Simulation summary

Crystal; Symmetry; Method; Result
ZrRuAl3; Pm-3m; r²SCAN; "Zr 4d orbital occupancy per atom 3.2; occupied Zr 4d band center relative to the Fermi level -2.72 eV; Ru 4d orbital occupancy per atom 7.6; occupied Ru 4d band center relative to the Fermi level -2.69 eV; Al 3p orbital occupancy per atom 2.1; occupied Al 3p band center relative to the Fermi level -3.64 eV"
NbNiRhIn; F-43m; r²SCAN; "Nb 4d orbital occupancy per atom 4.2; occupied Nb 4d band center relative to the Fermi level -2.92 eV; Ni 3d orbital occupancy per atom 8.8; occupied Ni 3d band center relative to the Fermi level -2.09 eV; Rh 4d orbital occupancy per atom 8.3; occupied Rh 4d band center relative to the Fermi level -3.11 eV"
BaMgZnGa; R3m; r²SCAN; "Ba 5p orbital occupancy per atom 6.0; occupied Ba 5p band center relative to the Fermi level -14.01 eV; Zn 3d orbital occupancy per atom 10; occupied Zn 3d band center relative to the Fermi level -7.42 eV; Ga 4s orbital occupancy per atom 1.7; occupied Ga 4s band center relative to the Fermi level -6.04 eV"
Y3Ni7Ge4; C2/m; r²SCAN; "Ge 4p orbital occupancy per atom 3.2; occupied Ge 4p band center relative to the Fermi level -3.48 eV"